With PBE0, we obtain for Pb3SnS4 [No. 123] a computed smallest direct gap of 0.476 eV.